First-principles data

1. ZrHSI in No. 160: r2SCAN+rVV10 energy offset between the first and second valence bands 0.63 eV
2. LiReO$_{4}$ in No. 2: r²SCAN energy offset between the first and second valence bands 0.00 eV